With HSE06, we obtain for platinum tin sulfide (Pt16Sn16S15) (space group P1, no. 1) a computed band gap of 0.79 eV.
Calculations on Cd2GeTe4 (space group I-4, no. 82) with DD-RSH-CAM with spin-orbit coupling yield a computed band gap of 1.16 eV.
With HSE06+D3, we obtain for Be2TeSe (space group I-42d, no. 122) a computed band gap of 2.82 eV.
Calculations on lanthanum magnesium niobium nitride (LaMg2NbN4) (space group Pmn2_1, no. 31) with DD-RSH-CAM with spin-orbit coupling yield a computed band gap of 3.95 eV.
Calculations on BaSrZn4P4 (space group P-3m1) with r²SCANh yield a computed band gap of 1.26 eV.
With r²SCAN+rVV10, we obtain for NbTe3Br (space group C2/c) a computed band gap of 0.78 eV.
Calculations on intermetallic Ca2Hg9Zn8 (space group R-3m, no. 166) with r²SCAN yield a computed band gap of 0.00 eV.
With r²SCAN+rVV10, we obtain for rock salt SrPo a computed band gap of 1.91 eV.
Calculations on Ca2HBr2F (space group P-4m2, no. 115) (start: r²SCAN) with GW (G0W0@r²SCAN) yield a computed band gap of 7.13 eV.
With HSE06, we obtain for Sr2LaAlGe2O9 (space group Cmcm) a computed band gap of 5.08 eV.
Calculations on rubidium hafnium oxide (Rb2HfO3) (space group Cmcm, no. 63) with r²SCAN0 yield a computed band gap of 6.21 eV.
Calculations on zinc beryllium telluride (ZnBeTe2) (space group Pna2_1, no. 33) with G0W0 with spin-orbit coupling yield a computed band gap of 2.94 eV.
Calculations on orthorhombic KNbO3 with G0W0 with spin-orbit coupling yield a computed band gap of 3.55 eV.
With HSE06, we obtain for intermetallic Cs2ZnPb (space group P6_3/mmc, no. 194) a computed band gap of 0.00 eV.
Calculations on rubidium tantalum thallium arsenide (Rb5TaTl2As4) (space group Pnma, no. 62) with HSE06 yield a computed band gap of 2.09 eV.
Calculations on bismuth titanium oxide (Bi2Ti3O9) (space group P2_1, no. 4) with r²SCANh yield a computed band gap of 3.30 eV.
Calculations on Be6GeO8 (space group I-42m, no. 121) with HSE06 yield a computed band gap of 6.88 eV.
With r²SCAN, we obtain for gallium aluminum antimonide (GaAl6Sb7) (space group R3, no. 146) a computed band gap of 1.43 eV.
With r²SCAN+rVV10, we obtain for YIn7N8 (space group P3m1) a computed band gap of 0.52 eV.
With DD-r²SCANH with spin-orbit coupling, we obtain for LaAcO2Te (space group I4mm, no. 107) a computed band gap of 3.19 eV.
Calculations on Ag2Zn2GeSiTe6 (space group P1) with r²SCAN yield a computed band gap of 0.80 eV.
Calculations on Sn4SbPTe4 (space group C2/m, no. 12) with HSE06 yield a computed band gap of 0.00 eV.
With HSE06, we obtain for MnAl3Sb3Se (space group R3m) a computed band gap of 0.94 eV.
With HSE06+D3, we obtain for zinc fluoride (ZnF2) (space group P-3m1, no. 164) a computed band gap of 6.51 eV. Experimentally, ZnF2 (P42/mnm) has a band gap of 7.0 eV.